DFT results

compound, case, theory, remark, result
4-layer-thick WS2 nanosheet with AbA-CaC-BcB-CbC stacking order, "sites lettered from the bottom, anions in capitals", r²SCAN+rVV10, not checked against measurements, calculated band gap 1.28 eV
polar orthorhombic (Pca21) Hf0.5Zr0.5O2 with Mg on 6.25% of the cation sites and compensating vacancies on 3.12% of the O sites, "(001) film at +2% biaxial strain, one quasi-random Hf15Zr15Mg2O62 cell", HSE06 on r²SCAN+rVV10 geometries, not checked against measurements, calculated band gap (counting any defect levels) 5.32 eV
perovskite SrHfO3 with 1 Ca for Hf and 1 O vacancy in 8 formula units, "lowest arrangement found, stress-free, space group P1", r²SCAN+rVV10, not checked against measurements, calculated band gap 2.98 eV
antipolar orthorhombic (Pbca) Hf0.5Zr0.5O2 with Y on 6.25% of the cation sites and compensating vacancies on 1.56% of the O sites, "clamped to the polar phase's (001) plane at +3% biaxial strain, in its own lowest orientation, one quasi-random Hf15Zr15Y2O63 cell", r²SCAN+rVV10, not checked against measurements, calculated band gap (counting any defect levels) 3.96 eV
rutile TiO2 with 1 Al for Ti and 1 V for Ti in 8 formula units, "lowest arrangement found, stress-free, space group P1", LDA, not checked against measurements, calculated band gap 1.58 eV
"orthorhombic antipolar ZrO2 (space group No. 61, Pbca) containing cobalt on 6.25% of its cation sites and charge-balancing oxygen vacancies on 3.12% of its O sites", "stress-free, one quasi-random Zr30Co2O62 cell", HSE06 on r²SCAN+rVV10 geometries, not checked against measurements, calculated band gap (counting any defect levels) 4.24 eV
"ZrO2:(Al,F) in the polar Pca2₁ phase, 3.12% cation-site Al and 1.56% anion-site F", "stress-free, one quasi-random Zr31AlO63F cell, uniform polarization reversal through the tetragonal structure", HSE06 on r²SCAN+rVV10 geometries, -, calculated band gap (at the transition state) 5.71 eV
"AlN, layered hexagonal, buckling suppressed by constraint, cation-site dopants Ca (16.7%) and Hf (16.7%)", "stress-free, one quasi-random Al32Ca8Hf8N48 cell", HSE06 on r²SCAN+rVV10 geometries, this method missed its lab check, calculated band gap (counting any defect levels) 2.02 eV
polar orthorhombic (Pca21) Hf0.5Zr0.5O2 with Si on 6.25% of the cation sites, "stress-free, one quasi-random Hf15Zr15Si2O64 cell, uniform polarization reversal through the tetragonal structure", HSE06 on r²SCAN+rVV10 geometries, the tetragonal structure is distorted, calculated band gap (at the transition state) 5.76 eV
nonpolar orthorhombic Pbcn Hf0.5Zr0.5O2 co-doped with 12.5% Al on the cation sublattice and 6.25% F on the anion sublattice, "stress-free, one quasi-random Hf14Zr14Al4O60F4 cell", HSE06 on r²SCAN+rVV10 geometries, not checked against measurements, calculated band gap (counting any defect levels) 5.79 eV
"Er-doped m-ZrO2 (P21/c), 18.8 cat% Er, with 4.69% compensating O vacancies", "stress-free, one quasi-random Zr26Er6O61 cell", HSE06 on r²SCAN+rVV10 geometries, not checked against measurements; 4f levels left out, calculated band gap (counting any defect levels) 5.12 eV
tetragonal ZrO2 (P42/nmc), "clamped to the polar phase's (001) plane at -3% biaxial strain, in its own lowest orientation", HSE06 on r²SCAN+rVV10 geometries, not checked against measurements, calculated band gap 5.71 eV
hexagonal wurtzite Ga0.75Sc0.25N with compensating cation and N vacancies at sublattice site fractions of 4.17% and 4.17% respectively, "stress-free, one quasi-random Ga34Sc12N46 cell", r²SCAN+rVV10, the same calculation in HSE06 missed its lab check, calculated band gap (counting any defect levels) 1.75 eV
polar orthorhombic (Pca21) Hf0.5Zr0.5O2 with La on 6.25% of the cation sites and compensating vacancies on 1.56% of the O sites, "(001) film at -3% biaxial strain, one quasi-random Hf15Zr15La2O63 cell, uniform polarization reversal through the tetragonal structure", HSE06 on r²SCAN+rVV10 geometries, the tetragonal structure is distorted, calculated band gap (at the transition state) 5.41 eV
Ca-Ta co-doped wurtzite AlN with 25% Ca and 12.5% Ta on the cation sites, "stress-free, one quasi-random Al30Ca12Ta6N48 cell", HSE06, this method missed its lab check, calculated band gap (counting any defect levels) 2.95 eV
wz-AlN with a cation-site B concentration of 16.7%, "(0001) film at -1% biaxial strain, one quasi-random Al40B8N48 cell, uniform polarization reversal through the layered hexagonal structure", HSE06 on r²SCAN+rVV10 geometries, -, calculated band gap (at the transition state) 4.48 eV
layered hexagonal (held flat) AlN with Ca on 4.17% of the cation sites and O on 4.17% of the anion sites, "stress-free, one quasi-random Al46Ca2N46O2 cell", r²SCAN, the same calculation in HSE06 missed its lab check, calculated band gap (counting any defect levels) 3.72 eV
perovskite SrTiO3 with 2 Sr replaced by La and 2 Ti by Ga in a supercell of 8 formula units, "one quasi-random cell, stress-free, space group Amm2", LDA, not checked against measurements, calculated band gap 2.03 eV
Ruddlesden-Popper phase Sr2TiO4, "(001) film at +3% biaxial strain, space group Fmm2", HSE06 on r²SCAN+rVV10 geometries, not checked against measurements; functionals give different space groups, calculated band gap 3.59 eV
polar orthorhombic (Pca21) Hf0.5Zr0.5O2 with Mg on 3.12% of the cation sites and compensating vacancies on 1.56% of the O sites, "clamped to the polar phase's (111) plane at -1% biaxial strain, in its own lowest orientation, one quasi-random Zr16Hf15MgO63 cell", HSE06 on r²SCAN+rVV10 geometries, not checked against measurements, calculated band gap (counting any defect levels) 5.27 eV
monoclinic P21/c ZrO2 co-doped with Al (6.25%) and Ta (6.25%) on the cation sublattice, "stress-free, one quasi-random Zr28Al2Ta2O64 cell", HSE06, not checked against measurements, calculated band gap (counting any defect levels) 5.22 eV
Ca-substituted perovskite SrTiO3 (4 Ca on Sr sites per 8 formula units), "one quasi-random cell, (001) film at +3% biaxial strain, space group Pm", HSE06 on r²SCAN+rVV10 geometries, not checked against measurements; for one orientation of the dopants, calculated band gap 4.02 eV
monoclinic (P21/c) ZrO2 with Al on 6.25% of the cation sites and compensating vacancies on 1.56% of the O sites, "clamped to the polar phase's (001) plane at -1% biaxial strain, in its own lowest orientation, one quasi-random Zr30Al2O63 cell", GGA-PBEsol, not checked against measurements, calculated band gap (counting any defect levels) 3.58 eV
MoS2/WS2/WS2 van der Waals heterostructure (bottom/middle/top) in the AbA/CaC/AcA configuration, "sites lettered from the bottom, anions in capitals, strained to a common lattice", HSE06 on r²SCAN+rVV10 geometries, not checked against measurements, calculated band gap 1.48 eV